First-principles data

[HSE] YNiSn in P31m, In substituting for Sn, 1 in 9: substitutional energy = 0.49 eV
[r2SCAN+D3(BJ)] rhombohedral lithium copper chloride (Li3CuCl4) in R3m, no. 160, (11-20) face, film thickness 9.5 Å: CBM depth below vacuum = 2.28 eV
[r²SCAN] tetragonal Ti-Au-Sn compound TiAu2Sn in P4/mmm, no. 123, neutral Sn antisite on the Au site (Sn_Au), 32 atoms/cell: average outward displacement of the defect's nearest neighbors = 0.035 Å, displacement d_max of the most displaced host atom = 0.150 Å
[GGA-PBEsol] Sc-Au-Ag compound Sc2Au3Ag, film, in (110) orientation,, approx. thickness 12 Å, Cu instead of the outermost Ag: electronic DOS in a window of about ±0.2 eV centered on the Fermi energy = 0.550 states/eV per atom
[PET-OMat-S (machine-learned potential)] tetragonal strontium copper arsenide (SrCu4As2) in P4_2/mnm, no. 136, neutral vacant Sr site (Va_Sr), 28-site supercell, all Δμ = 0 relative to the elemental phases: E_form = 3.19 eV
[GGA-PBEsol] trigonal Ba3NiSb2O9 in P-3m1, no. 164, substitutional Hf impurity at the Sb site (Hf_Sb), 1 out of 4 (remark: doubtful: the moment doesn't fit the electron count, so bands are partly filled on this k-mesh): electronic DOS in a window of about ±0.4 eV centered on the Fermi energy = 0.250 states/eV per atom, spin polarization near E_F = -19.35 %, cell spin magnetic moment = 3.276 μB, maximum site-projected spin moment = 1.603 μB
[HSE] cubic rubidium chromium hydride (Rb3CrH6) in Fm-3m, no. 225, neutral vacant Rb site (Va_Rb) (12-fold site), 40 atoms/cell: theoretical largest spacing between adjacent energy levels near the Fermi level = 1.187 eV, theoretical E_gap (HOMO-LUMO) = 0.767 eV, cell spin magnetic moment = 11 μB, maximum site-projected spin moment = 2.782 μB
[r²SCAN] laurionite-type BaHOCl, (010) face, film thickness 9.5 Å: CBM depth below vacuum = 0.74 eV
[r2SCAN+rVV10] vanadium molybdenum niobium sulfide (VMoNbS6), neutral vacant S site (Va_S) (next to 1 Mo and 2 Nb) in a sheet, 27 atoms/cell (remark: doubtful): ionisation energy = 6.11 eV
[HSE] Ti3Rh2Pt2 in C2/m, Fe substituting for Pt, 1 in 8: substitutional energy = 3.15 eV
[vdW-DF-cx] Sr2Ir3CuGe4 in C222, Si substituting for Ge (site 1 of 3), 1 in 12 (remark: doubtful: it includes the strain energy of another functional's geometry): substitutional energy = -0.61 eV
[GGA-PBEsol] trigonal Pd-Ag-Cu-In compound Pd3AgCu4In4 in P3m1, no. 156: electronic DOS in a window of about ±0.4 eV centered on the Fermi energy = 0.332 states/eV per atom
[r2SCAN-L] monoclinic potassium niobium oxide (KNbO3) in Pm, no. 6, substitutional Zr impurity at the K site (Zr_K), 1 out of 6 (remark: doubtful: the moment doesn't fit the electron count, so bands are partly filled on this k-mesh): theoretical largest spacing between adjacent energy levels near the Fermi level = 2.358 eV, theoretical E_gap (HOMO-LUMO) = 0.000 eV
[BEEF-vdW] Sc2Zr3Zn2 in R3m, (11-20) surface, 11.9 Å film: electronic DOS in a window of about ±0.2 eV centered on the Fermi energy = 1.067 states/eV per atom
[r²SCAN] monoclinic Sn2Si6C7Ge in Cm, no. 8, substitutional B impurity at the C site (B_C) (site 2 of 7), 1 out of 14: electronic DOS in a window of about ±0.4 eV centered on the Fermi energy = 0.026 states/eV per atom
[SevenNet-0 (machine-learned potential)] RuFeP4 in P2/m, (110) surface, 4.9 Å film: surface energy = 0.49 J m-2